Simulation summary

TiMoSiC3 in P3m1 by optB88-vdW → ΔH_f 0.01 eV/atom
ordered In0.6Ga0.2Al0.2As in R3m, #160 by PBEsol (remark: without LO-TO splitting) → highest phonon wavenumber at q = 0 (without LO–TO splitting) 354 cm⁻¹
VZrI6 in P-31m, #162, at 2 GPa by PBEsol+DMFT (remark: not the ground state) → maximum PM-phase persistent d-shell moment 2.975 Bohr magnetons, largest instantaneous d-shell magnetic moment 3.129 Bohr magnetons
Pb3S2Se in Immm, #71 by PET-OMAD-S (machine-learned potential) → isotropic shear modulus μ (Hill approximation) 24.07 GPa, Young's modulus (Voigt–Reuss–Hill average) 62.51 GPa, Poisson's ratio ν_H in the Hill approximation 0.298, longitudinal wave velocity of the polycrystalline aggregate 3.246 km s⁻¹, polycrystalline transverse sound velocity 1.740 km s⁻¹, elastic-constant Debye temperature T_D 193.8 K
Al3CuAg2 in P3m1, #156 by HSE06 → volume per atom 15.9 Å³ per atom
Fe5Ge in P-3m1 by WC → theoretical band-gap energy 0.00 eV
ordered Hf1.5Ti0.5Rh in P4/mmm, #123 by HSE06 → theoretical band-gap energy 0.00 eV
BaIrZnIn in R3m by MS-B86bl → mean density of states in a window of roughly ±0.2 eV centred on E_F 0.655 states/eV per atom, ⟨v_F⟩ 3.600 10⁵ m/s
Si5C3 in Amm2, #38, at 12 GPa by PBEsol+D3(BJ) → mean density of states in a window of roughly ±0.2 eV centred on E_F 0.271 states/eV per atom
Al3NP2 in P-4m2, #115 by LDA (remark: doubtful: it includes the strain energy of another functional's geometry) → ΔH_f -0.79 eV/atom
CrGeS2 in R-3m, #166, lattice fixed to that of CrSnS2 by PBEsol+DMFT → maximum PM-phase persistent d-shell moment 2.996 Bohr magnetons, largest instantaneous d-shell magnetic moment 3.239 Bohr magnetons
NbCrBa2S4O2 in I4/mmm, #139 by LAK (remark: not the ground state) → net spin moment 0.30 μB/atom
Mn2SrP2 in P-3m1, #164, lattice fixed to that of CaMn2P2 by PBEsol → mean density of states in a window of roughly ±0.2 eV centred on E_F 0.684 states/eV per atom, spin polarization around the Fermi energy 3.37 %, largest single-site spin moment (m_max) 1.550 Bohr magnetons
rhombohedral perovskite NbKO3, [1-100] axis strained by +1.5%, remaining dimensions unchanged by HSE06 → theoretical E_g^dir 4.718 eV
CsZnP in P-6m2 by PBEsol (remark: doubtful) → relative permittivity ε_r (electronic contribution, averaged over directions) 8.497, long-wavelength refractive index n_∞ averaged over polarisation directions 2.915
In2Ni in I4/mcm, #140 by HSE06 (remark: without LO-TO splitting) → highest phonon wavenumber at q = 0 (without LO–TO splitting) 200 cm⁻¹